When the reaction ZrH2F⁺(g) → ZrHF(g) + H⁺(g) is calculated with ωB97M-V//ωB97X-D3(BJ) (remark: not checked against measurements), the D(0 K) is 9.13 eV.
We ran ωB97M-V//ωB97X-D3(BJ) on anion dissociation (PS2⁻ → PS + S⁻, gas phase) (remark: not checked against measurements) and found that its D(0 K) is 4.13 eV.